Calculated properties

NbSiCSn (P3m1)
functional: PET-MAD-S 1.6 (machine-learned potential)
cell volume per atom: 18.4 Å³/atom

Ga2TeSe (P-6m2)
functional: PET-MAD-S 1.6+D3(BJ) (machine-learned potential)
single-crystal elastic constant C44: 8.27 GPa
Hill-averaged Poisson ratio: 0.245